crystal & symmetry & theory & remark & heat of formation [eV/atom] \\
\hline
Ti-Fe-Ga compound TiFe2Ga5 & I4/mmm & PET-OMat-S (machine-learned potential) & - & -0.20 \\
Ti-Mo-Al compound Ti2MoAl3 & Cmmm & RPA@r2SCAN & - & -0.34 \\
NbPtGa & P-62m & PET-OMAD-S (machine-learned potential) & - & -0.55 \\
Zr-Ti-Cu compound ZrTiCu & P4/nmm & MS-PBEl & doubtful: it includes the strain energy of another functional's geometry & -0.14 \\
nickel silicide Ni2Si3 & P-4c2 & MACE-MPA-0 (machine-learned potential) & - & -0.20 \\
Pd2CuSn & Fm-3m & HSE06 & doubtful: it includes the strain energy of another functional's geometry & -0.58 \\
barium tin oxide BaSn2O5 & C2/m & HSE06 & doubtful: it includes the strain energy of another functional's geometry & -2.00 \\
AgCuIn & I4/mmm & MS-PBEl & - & 0.06 \\
LiAlS2 & I-42d & HSE06 & - & -1.41 \\
barium tin sulfide BaSnS3 & Cmcm & AM05 & doubtful: it includes the strain energy of another functional's geometry & -1.02 \\
PbCd2SiAs4 & I-42m & PBEsol & - & 0.01 \\
Cu2CoS3 & Pmmn & SCAN+rVV10 & doubtful: it includes the strain energy of another functional's geometry & -0.26 \\